* LaY₂Mn₄Sn₄ [Immm, No. 71]: r2SCAN meta-GGA density of states within about 0.4 eV of the Fermi level 0.618 states/eV per atom, spin polarisation near the Fermi level -52.29 %, largest spin moment on one atom 4.103 μB, energy of mixing from La3Mn4Sn4 and Y3Mn4Sn4 in the Immm structure -10.29 meV/atom
* MgLa₂Pd₂ [P4/mbm, No. 127], neutral La vacancy defect, calculated in a cell of 30 atoms: r2SCAN meta-GGA density of states within about 0.4 eV of the Fermi level 0.641 states/eV per atom
* Mg₃Y₂Si₃N₈ [Pm, No. 6], neutral Mg vacancy defect (site 2 of 2), calculated in a cell of 32 atoms: MS-B86bl (remark: doubtful: the moment doesn't fit the electron count, so bands are partly filled on this k-mesh) net spin moment of the cell 1.087 μB, largest spin moment on one atom 0.547 μB
* In₄Ga₃P₃As₄ [Cm, No. 8], neutral Ga antisite on the As site (site 1 of 4), supercell size: 42 atoms, reference: pure elements: r2SCAN meta-GGA (remark: doubtful) defect formation energy 2.2 eV
* ordered Ta₀.₂₅Nb₀.₇₅NO [C2, No. 5]: PBEsol+DMFT largest lasting moment of a d shell in the paramagnet 0.044 μB, largest instantaneous moment of a d shell 1.448 μB
* Mn₅Ge [Cmmm, No. 65]: r2SCAN meta-GGA (remark: doubtful) density of states within about 0.2 eV of the Fermi level 0.735 states/eV per atom, spin polarisation near the Fermi level 14.79 %, largest spin moment on one atom 3.074 μB
* ordered PbS₀.₁₂₅Se₀.₇₅Te₀.₁₂₅ [Cmmm, No. 65]: r2SCAN meta-GGA lattice constant a 8.762 Å, lattice constant b 24.81 Å, lattice constant c 4.378 Å
* CaNi₄AsP₂ [P4/mmm, No. 123], neutral P antisite on the As site, supercell size: 32 atoms, reference: pure elements: vdW-DF3-opt1 (remark: doubtful: it includes the strain energy of another functional's geometry) defect formation energy -0.9 eV
* LaPd₂F₈ [C2/m, No. 12], substitutional Ni on the Pd site, substituted fraction x = 1/6: r2SCAN meta-GGA (remark: doubtful: the cells may be in different spin or electronic states, so their differences needn't come from the stated change) substitution energy -1.9 eV
* K₂CuVS₄(100) surface [Fddd, No. 70], 6.7 Å thick: SevenNet-l3i5 (machine-learned potential) surface energy 0.8 J/m2
* TaNb₆ [I4/mmm, No. 139]: HSE06 hybrid DFT (remark: doubtful: it includes the strain energy of another functional's geometry) energy of formation 0.0 eV/atom
* Bi₂OSF₂ [Pmc2₁, No. 26], substitutional Sb on the Bi site (7-fold site), substituted fraction x = 1/8: RS-DDH theoretical widest gap near the Fermi level 3.655 eV, theoretical gap between filled and empty levels 3.655 eV
* Sc₃FeC₃ [Cmcm, No. 63]: r2SCAN meta-GGA lattice constant a 8.056 Å, lattice constant b 9.638 Å, lattice constant c 4.690 Å
* YbAuIn [P-62m], (10-10) surface, 13.5 Å film: HSE06 hybrid DFT (remark: doubtful) density of states within about 0.2 eV of the Fermi level 0.419 states/eV per atom
* FeIrGa [P-62m], neutral Ir-on-Ga antisite, 27-atom cell: GGA-PBEsol density of states within about 0.4 eV of the Fermi level 0.707 states/eV per atom, spin polarisation near the Fermi level -19.44 %, net spin moment of the cell 25.76 μB, largest spin moment on one atom 2.846 μB
* ordered SrS₀.₈Se₀.₂ [C2/m, No. 12]: DFT-LDA theoretical widest gap near the Fermi level 2.154 eV, theoretical gap between filled and empty levels 2.154 eV
* AgCuHgSiS₄(100) surface [I4̄, No. 82], 5.5 Å thick: HSE06 hybrid DFT electron affinity 4.4 eV
* K2HgSeTe [P21/m], (100) surface, 15.9 Å film: HISS+SOC (remark: doubtful: it includes the strain energy of another functional's geometry) surface energy 0.1 J/m2
* RuIrCo₃(010) surface [Imm2, No. 44], 7.1 Å thick: r2SCAN meta-GGA density of states within about 0.2 eV of the Fermi level 1.093 states/eV per atom, spin polarisation near the Fermi level -18.80 %, largest spin moment on one atom 2.019 μB
* WP₄(001) surface [C2/c, No. 15], 10.9 Å thick: GGA-PBEsol density of states within about 0.2 eV of the Fermi level 0.318 states/eV per atom
* La₃NiAl₅ [P31m, No. 157], substitutional Si on the Al site (9-fold site), substituted fraction x = 1/15: BEEF-vdW density of states within about 0.4 eV of the Fermi level 0.680 states/eV per atom
* Ba₂Ti₆O₁₃ [C2/m, No. 12], substitutional Y on the Ba site, substituted fraction x = 1/4: r2SCAN+D3(BJ)-ATM density of states within about 0.4 eV of the Fermi level 0.317 states/eV per atom
* SnGe2N4 [Fd-3m]: DFT-LDA energy of formation -0.4 eV/atom
* CaO₂(001) surface [Immm, No. 71], 11.4 Å thick: optB88-vdW surface energy 1.0 J/m2